α-cristobalite SiO2(101) surface with 4.9 single silanol groups/nm², reaction Si-O-H* + SiCl4 → Si-O-SiCl3* + HCl (next cycle's ligand exchange; following O-H* + SiCl4 → O-SiCl3* + HCl and then O-SiCl3* + H2O → O-SiCl2(OH)* + HCl and then O-SiCl2(OH)* + H2O → O-SiCl(OH)2* + HCl and then O-SiCl(OH)2* + H2O → O-Si(OH)3* + HCl; the grafted Si is bonded to one O of the surface), 1.63 nm² supercell
functional: r2SCAN+rVV10
remark: not checked against measurements
adsorption energy E_ads of the reactant (negative = exothermic): -0.46 eV
final-state energy with the by-product desorbed, referenced to the isolated reactants: -0.17 eV
reaction energy from separated reactants to separated products at the most favorable site found: -0.60 eV
E(adsorbed products before desorption) − E(separated reactants): -0.58 eV
energy required to desorb the gaseous product: 0.41 eV

(111) surface of silicon with every outermost atom terminated by a single hydrogen atom, etch step (*Si)3Si(CH3) + HCl(g) → (*Si)2SiCl(CH3) + *SiH (HCl breaking the Si-Si back bond), 1.15 nm² surface cell
functional: rev-vdW-DF2//r2SCAN+rVV10
remark: not checked against measurements
adsorption energy E_ads before reaction (negative = exothermic): -0.16 eV
reaction energy from separated reactants to product: 0.24 eV

bare Ge(100), with buckled dimers (p(2×2)), reaction SiH3(NiPr2) → SiH3* + NiPr2* (dissociative adsorption), 1.28 nm² cell
functional: HSE06-D3(BJ)//r2SCAN+rVV10
remark: not checked against measurements
E_ads before reaction (negative = bound): -1.12 eV
reaction energy relative to the separated reactants: -1.22 eV
reaction energy relative to the separated reactants, product at the best site found: -1.71 eV

β-Si3N4(0001) with 6.0 F and 6.0 NH per nm², ligand transfer F* + SiCl3(CH3) → Cl* + SiFCl2(CH3), which hands Cl to a top Si atom (originally bonded to 3 N and 1 F), 1.50 nm² cell
functional: rev-vdW-DF2//r2SCAN+rVV10
remark: not checked against measurements
E_ads before reaction (negative = bound): -0.35 eV
energy change of reaction, separated reactants to products after desorption: 0.12 eV
energy of reaction from the isolated reactants to the adsorbed products, without desorption: -0.25 eV
energy change on desorption of the gaseous product: 0.37 eV